Simulation summary

According to r2SCAN, Ag2SiO3 (space group Cmc21) has a total magnetic moment per atom of 0.0 μ_B/atom.
According to r2SCAN, rubidium potassium oxide (Rb6KO) (space group C2/c) has a total magnetic moment per atom of 0.0 μ_B/atom.
At the r2SCAN level, wurtz-kesterite copper zinc silicon sulfide shows a total magnetic moment per atom of 0.0 μ_B/atom.
At the r2SCAN+U level, ordered In1.5Ga0.5TiO5 (space group P2_1) shows a total magnetic moment per atom of 0.0 μ_B/atom.
According to r2SCAN, the K-Mg-Cd compound K2Mg2Cd15 (space group R-3m) has a total magnetic moment per atom of 0.0 μ_B/atom.
According to PBEsol, calcium lanthanum germanide (CaLaGe3) (space group Fmmm) has a total magnetic moment per atom of 0.0 μ_B/atom.
At the r2SCAN+rVV10 level, In3Se2 (space group R-3m) shows a total magnetic moment per atom of 0.0 μ_B/atom.
At the r2SCAN level, SnNbO4 (space group Cm) shows a total magnetic moment per atom of 0.0 μ_B/atom.